DFT results

FeGeSe (P21/c) | r²SCAN shifted to the HSE06 gap | n (λ = 589 nm, E at 3° to a): 4.54 | n (E ∥ b, λ = 589 nm): 4.76 | refractive index (589 nm, nearly ⊥ ab plane): 5.21
C3H14Cl5N (Cc) | r²SCAN+rVV10 shifted to the HSE06 gap | n (E ∥ b, λ = 589 nm): 1.60 | n (λ = 589 nm, E at 6° to a): 1.60 | refractive index (589 nm, nearly ⊥ ab plane): 1.61
F7IPb4 (Cmcm) | r²SCAN shifted to the HSE06 gap with spin–orbit coupling | na(589 nm): 2.15 | n (E ∥ b, λ = 589 nm): 2.09 | nc(589 nm): 2.17
K2Tb2US6 (C2/m) | r²SCAN+rVV10 shifted to the HSE06 gap | index of refraction at 589 nm for light polarized perpendicular to the ab-plane: 2.01 | na(589 nm): 2.19 | n (E ∥ b, λ = 589 nm): 2.20
barium americium tantalum oxide Ba2AmTaO6 (C2/m) | r²SCAN shifted to the HSE06 gap | refractive index at 589 nm nearly normal to the bc plane: 2.03 | n (E ∥ b, λ = 589 nm): 2.08 | refractive index n for 589 nm light polarised at 9° to the c axis: 2.10
KO8S2Sc (P-3m1) | r²SCAN shifted to the HSE06 gap | no(589 nm): 1.59 | nc(589 nm): 1.60; vs experiment: KO8S2Sc (phase not stated): refractive index 1.528 (single crystal, at 589 nm, in the basal plane, crystals regarded as uniaxial positive)
cesium barium neptunium oxide CsBaNpO4 (I4mm) | r²SCAN shifted to the HSE06 gap | no(589 nm): 1.93 | nc(589 nm): 2.01
rubidium gold hydride Rb2AuH (Cmcm) | r²SCAN+rVV10 shifted to the HSE06 gap | na(589 nm): 2.38 | n (E ∥ b, λ = 589 nm): 2.72 | nc(589 nm): 2.61